At the ωB97M-V/SMD//B3LYP-D4 level, the aqueous-phase attack of the HF2⁻ ion that cleaves the Si–N bond of Si(NHSiH3)F2-NHSiH3 (a cluster representing silicon nitride) (3 additional explicit water molecules, 1 M etchant, associative mechanism) (remark: this method missed its lab check) shows a relative electronic energy of intermediate 3 (adduct, separated reactants as zero) of -113.7 kJ/mol, an electronic energy of the fourth intermediate (an adduct) with respect to the isolated reactants of -118.1 kJ/mol, a TS4 electronic energy relative to infinitely separated reactants (Si-N bond scission) of -93.7 kJ/mol and an Eel(product complex) − Eel(separated reactants) of -147.7 kJ/mol.

According to ωB97M-V/SMD//B3LYP-D4, Si–O bond cleavage in SiF3-OAs(OH)2 (a cluster model of As-doped oxide) by HF2⁻ in aqueous solution (3 additional explicit water molecules, 1 M etchant, associative mechanism) (remark: this method missed its lab check) has a relative electronic energy of intermediate 3 (adduct, separated reactants as zero) of -95.4 kJ/mol, an electronic energy of the fourth transition state relative to the separated reactants (Si-F forms and H transfer) of -73.1 kJ/mol, an electronic energy of the fourth intermediate (an adduct) with respect to the isolated reactants of -105.4 kJ/mol, an electronic energy of the fifth transition state relative to the separated reactants (3 H transfers) of -104.0 kJ/mol, an electronic energy of INT5 (adduct) relative to the isolated reactants of -129.3 kJ/mol and an electronic energy of the sixth transition state relative to the separated reactants (Si-O breaks) of -98.8 kJ/mol.

According to ωB97M-V/SMD//B3LYP-D4, the aqueous cleavage of the Si-Ge bond of Si(OSiH3)2(GeH3)-GeH3 (a cluster model of SiGe under its native oxide) by F⁻ (3 further explicit waters, etchant at 1 mol/L, associative path) (remark: this method missed its lab check) has an electronic energy of the third intermediate relative to the separated reactants (with the bond broken and a new group on the center) of -46.2 kJ/mol, an electronic energy of the fourth transition state (hydrogen transfer) relative to the isolated reactants of -35.1 kJ/mol and an Eel(product complex) − Eel(separated reactants) of -147.4 kJ/mol.

At the ωB97M-V/SMD//B3LYP-D4 level, H3PO4-mediated Si–O bond hydrolysis in Si(OH)F2–OSi(OH)3 (SiO2 cluster model) in water (3 additional explicit water molecules, 1 M etchant, associative mechanism) (remark: this method missed its lab check) shows a relative electronic energy of intermediate 3 (adduct, separated reactants as zero) of -33.7 kJ/mol, a TS4 electronic energy relative to infinitely separated reactants (Si-O bond scission) of -23.4 kJ/mol and an Eel(product complex) − Eel(separated reactants) of -46.8 kJ/mol.

At the ωB97M-V/SMD//B3LYP-D4 level, the aqueous reaction Si(OH)3-NH2 + F⁻ (Si–N cleavage, SiN_x cluster model) (2 additional explicit water molecules, 1 M etchant, associative mechanism) (remark: this method missed its lab check) shows a relative electronic energy of intermediate 3 (adduct, separated reactants as zero) of -57.6 kJ/mol, a TS4 electronic energy relative to infinitely separated reactants (Si-N bond scission) of -49.2 kJ/mol and an Eel(product complex) − Eel(separated reactants) of -82.9 kJ/mol.

According to ωB97M-V/SMD//B3LYP-D4, the Si(NH2)3-NHSiH3 + 2 HF reaction in water (Si–N cleavage, silicon nitride cluster model) (3 more waters included explicitly, 1 mol dm⁻³ etchant with its components already associated, proceeds associatively) (remark: this method missed its lab check) has a relative electronic energy of intermediate 3 (adduct, separated reactants as zero) of -184.7 kJ/mol, an electronic energy of the fourth transition state (hydrogen transfer) relative to the isolated reactants of -146.5 kJ/mol, an electronic energy of the fourth intermediate (an adduct) with respect to the isolated reactants of -148.7 kJ/mol, an electronic energy of the fifth transition state relative to the separated reactants (H transfer) of -133.4 kJ/mol, an electronic energy of INT5 (adduct) relative to the isolated reactants of -150.3 kJ/mol and an electronic energy of the sixth transition state relative to the separated reactants (Si-N breaks) of -136.9 kJ/mol.

At the ωB97M-V/SMD//B3LYP-D4 level, the aqueous cleavage of the Ge-N bond of Ge(OH)3-NH2 (a cluster model of the oxidised surface of a nitride of Ge) by OH⁻ (3 further explicit waters, etchant at 1 mol/L, associative path) (remark: this method missed its lab check) shows a relative electronic energy of intermediate 3 (adduct, separated reactants as zero) of -85.4 kJ/mol, a TS4 electronic energy relative to infinitely separated reactants (Ge-N bond scission) of -75.6 kJ/mol and an Eel(product complex) − Eel(separated reactants) of -94.8 kJ/mol.

At the ωB97M-V/SMD//B3LYP-D4 level, the Si–O bond-breaking reaction of water with Si(OSiH3)2(OH)-OSiH3 (a cluster mimicking SiO2) promoted by H2PO4⁻(aq) (3 additional explicit water molecules, 1 M etchant, associative mechanism) (remark: this method missed its lab check) shows a relative electronic energy of intermediate 3 (adduct, separated reactants as zero) of -14.7 kJ/mol, a TS4 electronic energy relative to infinitely separated reactants (Si-O bond scission) of -8.8 kJ/mol and an Eel(product complex) − Eel(separated reactants) of -36.0 kJ/mol.

At the ωB97M-V/SMD//B3LYP-D4 level, the Si-Si cleavage reaction between F⁻(aq) and the SiHF2-SiH3 cluster model of silicon (3 additional explicit water molecules, 1 M etchant, associative mechanism) (remark: this method missed its lab check) shows an electronic energy of the third intermediate relative to the separated reactants (with the bond broken and a new group on the center) of -33.4 kJ/mol, an electronic energy of the fourth transition state relative to the separated reactants (2 H transfers) of -30.4 kJ/mol and an Eel(product complex) − Eel(separated reactants) of -197.6 kJ/mol.

According to ωB97M-V/SMD//B3LYP-D4, the rupture of the Si–N linkage of the Si(NH2)2-NH moiety in a ring-shaped silicon nitride model cluster, Si(NH2)2NH(SiH2NH)2, by the OH⁻ ion in water (3 additional explicit water molecules, 1 M etchant, associative mechanism) (remark: this method missed its lab check) has a relative electronic energy of intermediate 3 (adduct, separated reactants as zero) of -14.2 kJ/mol, an electronic energy of the fourth transition state relative to the separated reactants (Si-N breaks and 2 H transfers) of -7.1 kJ/mol and an Eel(product complex) − Eel(separated reactants) of -101.7 kJ/mol.

At the ωB97M-V/SMD//B3LYP-D4 level, aqueous Si–N cleavage of the Si(NHSiH3)F2-NHSiH3 cluster model of SiN_x with water as the reactant and H3PO4 as the promoter (3 additional explicit water molecules, 1 M etchant, associative mechanism) (remark: this method missed its lab check) shows a relative electronic energy of intermediate 3 (adduct, separated reactants as zero) of -69.8 kJ/mol, an electronic energy of the fourth transition state relative to the separated reactants (Si-O forms) of -49.3 kJ/mol, an electronic energy of the fourth intermediate (an adduct) with respect to the isolated reactants of -111.5 kJ/mol, an electronic energy of the fifth transition state relative to the separated reactants (H transfer) of -103.1 kJ/mol, an electronic energy of INT5 (adduct) relative to the isolated reactants of -126.5 kJ/mol and an electronic energy of the sixth transition state relative to the separated reactants (Si-O breaks and 3 H transfers) of -60.5 kJ/mol.

At the ωB97M-V/SMD//B3LYP-D4 level, OH⁻-induced splitting of Ge(OH)F2-OGe(OH)3 (GeO2 model cluster) at its Ge–O bond under aqueous conditions (3 additional explicit water molecules, 1 M etchant, associative mechanism) (remark: this method missed its lab check) shows a relative electronic energy of intermediate 3 (adduct, separated reactants as zero) of -199.3 kJ/mol, an electronic energy of the fourth transition state relative to the separated reactants (Ge-O forms) of -156.8 kJ/mol, an electronic energy of the fourth intermediate (an adduct) with respect to the isolated reactants of -174.0 kJ/mol, an electronic energy of the fifth transition state relative to the separated reactants (2 H transfers) of -136.0 kJ/mol, an electronic energy of INT5 (adduct) relative to the isolated reactants of -159.7 kJ/mol and an electronic energy of the sixth transition state relative to the separated reactants (Ge-O breaks) of -162.1 kJ/mol.